At the the study of doping limits (r²SCAN, against HSE06's band edges) level, Mg<sub>3</sub>Al<sub>2</sub>Ge<sub>3</sub>P<sub>8</sub> (space group P-4) shows a p-type doping limit above the valence-band top of 1.01 eV, a n-type doping limit below the conduction-band bottom of 0.77 eV and a lower doping limit of 0.77 eV. At the the study of doping limits (r²SCAN, against HSE06's band edges) level, Ca<sub>3</sub>Al<sub>2</sub>P<sub>4</sub> (space group C2/c) shows a p-type doping limit above the valence-band top of -0.22 eV and a n-type doping limit below the conduction-band bottom of -0.19 eV. At the the study of doping limits (r²SCAN, against HSE06's band edges) level, Si<sub>2</sub>O<sub>3</sub>S<sub>2</sub> (space group C2/c) shows a p-type doping limit above the valence-band top of -0.72 eV. At the the study of doping limits (r²SCAN, against HSE06's band edges) level, potassium bismuthate (KBiO<sub>3</sub>) (space group Pn-3) shows a p-type doping limit above the valence-band top of 1.89 eV. At the the study of doping limits (r²SCAN+rVV10, against HSE06's band edges) level, SnGeTe<sub>2</sub> (space group R3m) shows a p-type doping limit above the valence-band top of -0.53 eV and a n-type doping limit below the conduction-band bottom of 0.60 eV. According to the study of doping limits (r²SCAN, against HSE06's band edges), wurtz-kesterite Li<sub>2</sub>ZnSnS<sub>4</sub> has a p-type doping limit above the valence-band top of 0.89 eV, a n-type doping limit below the conduction-band bottom of 0.96 eV and a lower doping limit of 0.89 eV. According to the study of doping limits (r²SCAN, against HSE06's band edges), silicon carbide (SiC) (space group P4<sub>2</sub>/mnm) has a p-type doping limit above the valence-band top of -0.71 eV and a n-type doping limit below the conduction-band bottom of -1.12 eV. At the the study of doping limits (r²SCAN, against HSE06's band edges) level, Mg<sub>24</sub>HgZn<sub>7</sub>O<sub>32</sub> (space group P4/mmm) shows a p-type doping limit above the valence-band top of -1.37 eV and a n-type doping limit below the conduction-band bottom of 2.43 eV. At the the study of doping limits (r²SCAN, against HSE06's band edges) level, Ba<sub>2</sub>CuScO<sub>4</sub> (space group P4/mmm) shows a p-type doping limit above the valence-band top of 0.52 eV and a n-type doping limit below the conduction-band bottom of 0.74 eV. According to the study of doping limits (r²SCAN+rVV10, against HSE06's band edges), Na<sub>2</sub>BiInTe<sub>4</sub> (space group R-3m) has a p-type doping limit above the valence-band top of 0.45 eV and a n-type doping limit below the conduction-band bottom of -0.25 eV. At the the study of doping limits (r²SCAN+rVV10, against HSE06's band edges) level, Ga<sub>2</sub>SbP (space group I-42d) shows a p-type doping limit above the valence-band top of -0.84 eV and a n-type doping limit below the conduction-band bottom of 0.12 eV. At the the study of doping limits (r²SCAN+rVV10, against HSE06's band edges) level, Mo<sub>7</sub>Sb<sub>8</sub>S<sub>14</sub> (space group P3) shows a p-type doping limit above the valence-band top of -1.09 eV and a n-type doping limit below the conduction-band bottom of -0.46 eV. At the the study of doping limits (r²SCAN, against HSE06's band edges) level, In2O3 (space group R-3) shows a p-type doping limit above the valence-band top of 1.02 eV and a n-type doping limit below the conduction-band bottom of -2.07 eV. According to the study of doping limits (r²SCAN, against HSE06's band edges), Li3Ga5N6 (space group Cm) has a p-type doping limit above the valence-band top of 1.59 eV, a n-type doping limit below the conduction-band bottom of 0.35 eV and a lower doping limit of 0.35 eV. According to the study of doping limits (r²SCAN, against HSE06's band edges), MgTe (space group F-43m) has a p-type doping limit above the valence-band top of 0.26 eV, a n-type doping limit below the conduction-band bottom of -0.12 eV and a higher doping limit of 0.26 eV. According to the study of doping limits (r²SCAN+rVV10, against HSE06's band edges), Na<sub>3</sub>ScGe<sub>2</sub>Se<sub>6</sub> (space group P312) has a p-type doping limit above the valence-band top of 0.56 eV. At the the study of doping limits (r²SCAN, against HSE06's band edges) level, Ca<sub>4</sub>Al<sub>2</sub>Sb<sub>2</sub>Se<sub>3</sub> (space group R-3m) shows a p-type doping limit above the valence-band top of -0.41 eV and a n-type doping limit below the conduction-band bottom of 0.39 eV. At the the study of doping limits (r²SCAN, against HSE06's band edges) level, RbSmS<sub>2</sub> (space group R-3m) shows a p-type doping limit above the valence-band top of 0.19 eV and a n-type doping limit below the conduction-band bottom of -0.73 eV. According to the study of doping limits (r²SCAN, against HSE06's band edges), OsAsP (space group Pmn2<sub>1</sub>) has a p-type doping limit above the valence-band top of -0.35 eV and a n-type doping limit below the conduction-band bottom of -0.98 eV. According to the study of doping limits (r²SCAN, against HSE06's band edges), InGa3N4 (space group I-42m) has a p-type doping limit above the valence-band top of -0.29 eV, a n-type doping limit below the conduction-band bottom of -1.66 eV and a higher doping limit of -0.29 eV. According to the study of doping limits (r²SCAN+rVV10, against HSE06's band edges), HgZn<sub>3</sub>Te<sub>4</sub> (space group P3m1) has a p-type doping limit above the valence-band top of -0.59 eV and a n-type doping limit below the conduction-band bottom of 0.60 eV. According to the study of doping limits (r²SCAN+rVV10, against HSE06's band edges), Li6ZnGeSi2Te2Se8 (space group C2) has a p-type doping limit above the valence-band top of 0.90 eV, a n-type doping limit below the conduction-band bottom of 1.18 eV and a lower doping limit of 0.90 eV. At the the study of doping limits (r²SCAN+rVV10, against HSE06's band edges) level, In<sub>2</sub>SiSe<sub>4</sub> (space group I222) shows a p-type doping limit above the valence-band top of 0.49 eV, a n-type doping limit below the conduction-band bottom of 1.03 eV and a lower doping limit of 0.49 eV. At the the study of doping limits (r²SCAN, against HSE06's band edges) level, Cu<sub>2</sub>SiS<sub>3</sub> (space group Imm2) shows a p-type doping limit above the valence-band top of -0.62 eV and a n-type doping limit below the conduction-band bottom of 0.19 eV. According to the study of doping limits (r²SCAN, against HSE06's band edges), AgMgZnAlO4 (space group Pc, No. 7) has a p-type doping limit above the valence-band top of 0.94 eV, a n-type doping limit below the conduction-band bottom of 0.52 eV and a lower doping limit of 0.52 eV. At the the study of doping limits (r²SCAN, against HSE06's band edges) level, Cs<sub>2</sub>LiGe<sub>3</sub>Sb (space group P2<sub>1</sub>3) shows a p-type doping limit above the valence-band top of 0.53 eV, a n-type doping limit below the conduction-band bottom of 0.81 eV and a lower doping limit of 0.53 eV. At the the study of doping limits (r²SCAN, against HSE06's band edges) level, AgMgCdAlTe<sub>4</sub> (space group I-4) shows a p-type doping limit above the valence-band top of 0.51 eV, a n-type doping limit below the conduction-band bottom of 0.56 eV and a lower doping limit of 0.51 eV. According to the study of doping limits (r²SCAN+rVV10, against HSE06's band edges), In<sub>2</sub>TeSe (space group P-6m2) has a p-type doping limit above the valence-band top of -0.55 eV. At the the study of doping limits (r²SCAN, against HSE06's band edges) level, Zn<sub>2</sub>PtO<sub>4</sub> (space group P4<sub>1</sub>22) shows a p-type doping limit above the valence-band top of 0.99 eV, a n-type doping limit below the conduction-band bottom of 1.12 eV and a lower doping limit of 0.99 eV. According to the study of doping limits (r²SCAN+rVV10, against HSE06's band edges), K<sub>2</sub>PdSiTe<sub>4</sub> (space group I4/mcm) has a p-type doping limit above the valence-band top of -0.33 eV and a n-type doping limit below the conduction-band bottom of 0.33 eV. According to the study of doping limits (r²SCAN, against HSE06's band edges), PtGeS (space group Pca2<sub>1</sub>) has a p-type doping limit above the valence-band top of -0.39 eV and a n-type doping limit below the conduction-band bottom of -0.81 eV. According to the study of doping limits (r²SCAN+rVV10, against HSE06's band edges), Cs<sub>4</sub>SnS<sub>4</sub> (space group P-43n) has a p-type doping limit above the valence-band top of 0.11 eV.